Simulation summary

| Compound | Space group | System | Functional | Remark | Result |
|---|---|---|---|---|---|
| Ge$_2$SiTe$_3$ | P3m1 | - | HSE06 | - | calculated VBM–CBM gap 0.49 eV |
| SnBi$_2$Sb$_2$ | P$\bar{3}$m1 | (01$\bar{1}$5) slab | r2SCAN | - | surface energy σ 0.30 J/m2 |
| Al$_2$Ge$_2$O$_7$ | P$\bar{1}$ | - | HSE06 | - | lattice thermal conductivity along the most conductive direction at 300 K from the Boltzmann transport equation with HSE06 15.22 W/m-K |
| YZrB$_4$ | P6/mmm | - | r2SCAN | - | magnetic moment 0.00 μ_B/atom |
| Ga$_3$Al$_6$Sb$_5$As$_4$ | Imm2 | - | MPB, on r2SCAN+rVV10 with the gap of HSE06 | the shortest wavelength that was tried | short-wavelength limit of anomalous group-velocity dispersion in a waveguide 1270 nm |
| Pt2TiO6 | P-31m | (0001) surface | r2SCAN | - | IP 6.84 eV |
| CaIn$_3$F$_8$ | Pm$\bar{3}$m | - | r2SCAN+rVV10, from the Fermi surface | - | average plasma frequency 2.52 eV |
| Bi2Nb3Te5 | I-43m | - | rev-vdW-DF2 | - | magnetic moment 0.00 μ_B/atom |
| TiZnSb$_2$ | I$\bar{4}$2d | gap: own, wavelength: 589, thickness: 500 | r2SCAN | - | calculated blueshift of the optical absorption onset from the electronic band gap 0.37 eV; index of refraction at 589 nm 4.48; refractive-index anisotropy at 589 nm 0.099 |
| Tl2AgAl3Si3O12 | Cc | - | r2SCAN | - | magnetic moment 0.00 μ_B/atom |
| Li$_2$CaSi$_4$S$_4$ | P$\bar{3}$m1 | - | HSEsol | - | magnetic moment 0.00 μ_B/atom |
| HfTi3OsIr3Sb4 | R3m | spin-orbit: if heavy | the bands' velocities (r2SCAN, with PBEsol's spin-orbit correction) | - | plasma frequency ω$_p$ (r²SCAN, with any spin-orbit correction) 2.02 eV |